Calculated properties

gallium mononitride (GaN), iron at the gallium position next to silicon at the gallium position, C1 geometry, q = 0 by HSE06 at r2SCAN's lattice → average Si–N bond length over 4 bonds to the defect Si 1.776 Å